First-principles data

Calculations on NaAgGa2Te4 (No. 82) with r2SCAN (remark: doubtful: the cell and its end members may not have kept one structure) yield a mixing energy relative to AgGaTe2 and NaGaTe2 in the I-42d structure of 23.81 meV atom⁻¹.